First-principles data

| Compound | Space group | Theory | Remark | Result |
|---|---|---|---|---|
| ErCoSi₂ (erbium cobalt silicide) | Cmcm | DFT-r2SCAN | metallic, and in good metals electrons carry most of the heat | electronic thermal conductivity from the Wiedemann–Franz law at room temperature 33 W m-1 K-1; B/G ratio 2.13; longitudinal speed of sound 5.48 km s⁻¹; shear sound velocity 2.94 km s⁻¹; Debye-averaged speed of sound 3.29 km s⁻¹; T_Debye 391 K; minimum lattice contribution to the thermal conductivity 1.0 W m-1 K-1 |
| Ba₂ScAg₃Sb₄ (barium scandium silver antimonide) | P4̄m2 | r2SCAN+rVV10 | - | shear modulus G 21.8 GPa; elastic modulus 57.8 GPa; ν 0.32; crystallographic density D_x 6.77 g/cm³; bulk modulus 53.9 GPa; universal anisotropy index A^U 0.30 |
| Br1 Cl2 Rb1 Sr1 | P4/mbm | r2SCAN+rVV10 | - | atomic volume 34.5 Å^3/atom |
| Cs3ScU2Te6 | C2/m | r2SCAN+rVV10 | - | U-site μ_spin magnitude (incl. SOC) 2.62 μ_B; net spin magnetisation including spin-orbit coupling 5.78 μB per formula unit |
| Ni2In3 | P-3m1 | DFT-r2SCAN | - | Drude plasma frequency 5.15 eV; root-mean-square Fermi velocity 7.57 ×10⁵ m/s; ρ_0λ product 14.7 ×10⁻¹⁶ Ω m²; ħω_p,min 4.28 eV; maximum plasma frequency 5.54 eV; ρλ product along the best axis 12.9 ×10⁻¹⁶ Ω m² |
| F1 N2 Tl1 | Cm | r2SCAN+rVV10 | - | effective hole mass parallel to a 1.4 m0; m*_h,b 1.5 m0 |
| Ba₂CuMn₂F₁₄ (barium copper manganese fluoride) | C2/c | r2SCAN+U | - | absolute difference between majority- and minority-spin VBM energies 0.08 eV; opposite-spin CBM relative to the overall CBM 0.92 eV |
| SrFe4Sn6 | Fmm2 | DFT-r2SCAN | - | slope of ln(magnetic moment) vs. ln(volume) 0.72; bulk modulus 66.3 GPa |
| BaZn2Si2 | I4/mmm | DFT-r2SCAN | - | ρ × λ (worst axis) 38.3 ×10⁻¹⁶ Ω m² |
| RbMn₄O₈ (rubidium manganese oxide) | C2/m | r2SCAN+U | - | Mn–O nearest-neighbor distance 1.90 Å; Rb–O nearest-neighbor distance 2.92 Å |
| Mn₂Zr₃Se₈ (manganese zirconium selenide) | C2/m | r2SCAN+rVV10 | - | Mn–Se nearest-neighbor distance 2.62 Å; Zr–Se nearest-neighbor distance 2.63 Å |
| NaAgS₂O₃·H₂O | Pc | DFT-r2SCAN | - | bandgap pressure coefficient α_P 54.4 meV/GPa; theoretical volumetric deformation potential of the energy gap -1.76 eV; theoretical a_V (lowest direct gap) -1.76 eV; bulk modulus 32.3 GPa |